Computed values

Task: estimate the DD-r2SCAN result for a Hᵢ-P(Si) pair in beta-Si₃N₄ (P6₃/m) (spin-polarized, total moment 0 μB at charge state +2 and 1 μB at charge state +1, not the lowest-energy structure but a metastable one at charge state +2) (remark: a lower electronic state was found; it has rearranged away from the named sites; one charge is never the lowest (negative U); the pair isn't bound at some charges; such values missed their lab check).
Answer: reorganization energy in charge state +2, from the optimized geometry of charge state +1 4.63 eV

Q: What does HISS give for Pb(Si) in quartz (SiO₂) (P3₂21) (net magnetization 1 μB (q = -1), 0 μB (q = -2)) (remark: such values missed their lab check)?
A: The reorganization energy in charge state -1, from the optimized geometry of charge state -2 is 2.09 eV and the reorganization energy in charge state -2, from the optimized geometry of charge state -1 is 1.93 eV.

Q: What does r2SCAN give for Cd(Si) in 4H-SiC (P6₃mc) (Si(h) site, total magnetization 3 μ_B (q = +1) and 2 μ_B (q = 0)) (remark: such values missed their lab check)?
A: The reorganization energy in charge state +1, from the optimized geometry of charge state 0 is 0.23 eV, the SHR in charge state +1, from the geometry of charge state 0 is 3.5, the 1D effective phonon energy ħΩ, charge +1, +1/0 CCD is 49 meV, the reorganization energy in charge state 0, from the optimized geometry of charge state +1 is 0.24 eV, the SHR in charge state 0, from the geometry of charge state +1 is 3.6 and the 1D effective phonon energy ħΩ, charge 0, +1/0 CCD is 54 meV.

Q: What does DD-r2SCAN give for Zn on Si's site in Si2N2O (Cmc21) (net spin 2 μB at charge 0 and 1 μB at charge -1, in a metastable form at charge -1) (remark: such values missed their lab check)?
A: The reorganization energy in charge state 0, from the optimized geometry of charge state -1 is 1.00 eV, the SHR in charge state 0, from the geometry of charge state -1 is 16, the 1D effective phonon energy ħΩ, charge 0, 0/-1 CCD is 54 meV, the reorganization energy in charge state -1, from the optimized geometry of charge state 0 is 1.09 eV, the SHR in charge state -1, from the geometry of charge state 0 is 16 and the 1D effective phonon energy ħΩ, charge -1, 0/-1 CCD is 60 meV.

Q: What does HSE06 give for Ge on Al's site in wurtzite AlN (P63mc) (net spin 1 μB at charge 0 and 0 μB at charge -1) (remark: one charge is never the lowest (negative U); such values missed their lab check)?
A: The reorganization energy in charge state 0, from the optimized geometry of charge state -1 is 1.40 eV and the reorganization energy in charge state -1, from the optimized geometry of charge state 0 is 1.69 eV.

Q: What does r2SCAN give for V(O) in m-ZrO₂ (4-fold Zr-coordinated O site, mean distance 2.21 Å, total magnetic moment 0 μB for q = 0 and 1 μB for q = -1) (remark: from an extrapolated curve; such values missed their lab check)?
A: The reorganization energy in charge state -1, from the optimized geometry of charge state 0 is 0.55 eV and the SHR in charge state -1, from the geometry of charge state 0 is 12.

Task: estimate the r2SCAN result for Sb(Al) in α-Al₂O₃ (R3̄c) (net magnetization 1 μB (q = +1), 0 μB (q = 0)) (remark: one charge is never the lowest (negative U); such values missed their lab check).
Answer: reorganization energy in charge state +1, from the optimized geometry of charge state 0 1.37 eV, SHR in charge state +1, from the geometry of charge state 0 25, 1D effective phonon energy ħΩ, charge +1, +1/0 CCD 46 meV, reorganization energy in charge state 0, from the optimized geometry of charge state +1 1.50 eV, SHR in charge state 0, from the geometry of charge state +1 27 and 1D effective phonon energy ħΩ, charge 0, +1/0 CCD 47 meV

Task: estimate the HSE06 result for Wᵢ in GaN (net magnetization 1 μB (q = +5), 0 μB (q = +4)) (remark: an unsure charge correction; such values missed their lab check).
Answer: reorganization energy in charge state +5, from the optimized geometry of charge state +4 0.67 eV, SHR in charge state +5, from the geometry of charge state +4 16, 1D effective phonon energy ħΩ, charge +5, +5/+4 CCD 38 meV, reorganization energy in charge state +4, from the optimized geometry of charge state +5 0.67 eV, SHR in charge state +4, from the geometry of charge state +5 15 and 1D effective phonon energy ħΩ, charge +4, +5/+4 CCD 38 meV